Compound; System; Functional; Remark; E_sol (bixbyite Y2O3 and H2O consumed, monoclinic ZrO2 released) [eV per Y]
a free-standing (001) film of 6 cation layers cut from polar orthorhombic (Pca21) ZrO2; polar axis c, 1×2 cell, with 2 × (OH⁻ added on the positive face and H⁺ added on the negative face), doped with 1 Y for Zr and 1 interstitial H per 53 Å² cell, dopants in the outermost cation layer at the polarization's positive face; r²SCAN on r²SCAN+rVV10 geometries; "not checked against measurements; includes a lasting rearrangement of the host"; -1.082